Crystal  Space group  Case  Functional  Remark  Substitution energy [eV]
B11 TiAg  P4/nmm  Sb substituting for Ti, 1 in 16  HSE06 hybrid DFT  -  -0.13
rhombohedral K2NaSbCl6  R3  Ra at the K position (Ra_K) (site 2 of 2), 1 in every 8 substituted  HSE06 hybrid DFT  doubtful: it includes the strain energy of another functional's geometry  -0.17
Cu2HgSnTe4  I-42m  I substituting for Te, 1 in 16  DFT (PBEsol)  -  0.06
tetragonal Co2HfSi2  I4/mmm  Na at the Hf position (Na_Hf), 1 in every 5 substituted  PET-OMAD-S (machine-learned potential)  -  2.89
beta1-Cu3Al  Fm-3m  W at the Cu position (W_Cu) (next to 4 Al and 4 Cu), 1 in every 24 substituted  DFT (PBEsol)  -  1.90
monoclinic Ba2GeAs2  P21/c  Sb at the As position (Sb_As) (site 2 of 2), 1 in every 16 substituted  DFT-LDA  doubtful: it includes the strain energy of another functional's geometry  0.40
Ta5NbRh2  P-4m2  Ti substituting for Nb, 1 in 4  optB88-vdW  doubtful: it includes the strain energy of another functional's geometry  -0.41
tetragonal Ti4VGa3  I4/mmm  Al at the Ga position (Al_Ga) (8-fold site), 1 in every 12 substituted  r2SCAN meta-GGA  -  0.19